Computed values

V6RhGa (Pm-3); HISS; D(E) averaged from about 0.4 eV below to about 0.4 eV above EF: 0.659 states/eV per atom
chalcopyrite ZnSiSb2; optB88-vdW; hole effective mass mh* harmonically averaged over directions: 0.097 m0